Computed values

1. AlGa2In4P7 (Cm), neutral native In interstitial, cell size N_atoms = 42: r²SCAN largest displacement of a host atom 0.174 angstrom
2. In8N3As5 (Pmm2), neutral In vacancy (site 2 of 5), cell size N_atoms = 32: r²SCAN largest displacement of a host atom 0.455 angstrom